Crystal, Functional, Remark, Result
reaction of MoF6 with SiH4 to form Mo(SiH3)F5 and HF in the gas phase, ωB97M-V//ωB97X-D3(BJ), not checked against measurements, enthalpy of reaction at 298 K 70.3 kJ mol⁻¹; Gibbs free energy of the products relative to the reactants at 100 °C and 1 bar 60.9 kJ mol⁻¹; Gibbs free energy of the products relative to the reactants at 200 °C and 1 bar 58.3 kJ mol⁻¹; Gibbs free energy of the products relative to the reactants at 300 °C and 1 bar 55.5 kJ mol⁻¹; Gibbs free energy of the products relative to the reactants at 400 °C and 1 bar 52.6 kJ mol⁻¹
gas-phase reaction BH2(nPr) → BH + C3H8, ωB97M(2)//PBE0-D3(BJ), not checked against measurements, reaction enthalpy at 298 K 357.0 kJ mol⁻¹
the gas-phase silylation SiHCl3 + SiHCl3 → SiHCl2SiCl3 + HCl, PBE0-D3(BJ)//ωB97X-D3(BJ), not checked against measurements, enthalpy of reaction at 298 K 87.3 kJ mol⁻¹
the gas-phase reaction ZrCp2Cl2 + NH3 → ZrCpCl2(NH2) + CpH, CCSD(T)//PBE0-D3(BJ), not checked against measurements, reaction enthalpy at 298 K 88.0 kJ mol⁻¹